Computed values

r²SCAN+rVV10 predicts that P-6m2 WN(10-10) on P6₃mc AlN(10-10) (remark: this method failed a lab check: work of separation) has a work of separation of 1.51 J/m².
r²SCAN+rVV10 gives Fm-3m TiN(100) on Pnma Ni₂Si(001) a work of separation of 2.26 J/m², a shortest distance across of 1.86 Å and a contact potential of -1.85 eV.
r²SCAN+rVV10 gives Fm-3m Au(111) on Fm-3m Xe(111) (remark: this method failed a lab check: work of separation) a work of separation of 0.259 J/m².
r²SCAN+rVV10 gives P6₃/mmc Tm(0001) on Ia-3 Y₂O₃(110) (remark: this method failed a lab check: work of separation) a work of separation of 1.91 J/m².
r²SCAN+rVV10 gives Pnma Ru₄Si₃(001) on P6₃mc AlN(11-20), fit 2 (remark: this method failed a lab check: work of separation) a work of separation of 2.20 J/m².
r²SCAN+rVV10 predicts that P4/nmm WO₃(001) on I-42m Cu₂WS₄(001) has a work of separation of 0.271 J/m², a shortest distance across of 3.03 Å and an interface dipole of 0.139 eV.
r²SCAN+rVV10 predicts that I4/mmm SnF₄(001) on F-43m GaAs(110), fit 2 has a work of separation of 0.181 J/m², a shortest distance across of 2.94 Å and an interface dipole of 1.84 eV.
r²SCAN+rVV10 gives Fm-3m TiN(100) on Pnma SrCO₃(001) (remark: this method failed a lab check: work of separation) a work of separation of 0.616 J/m².